Calculated properties

LAK predicts that Ag3Pb [Pm-3m] (remark: doubtful) has a density of states N(E) averaged over approximately EF ± 0.4 eV of 0.330 states/eV per atom.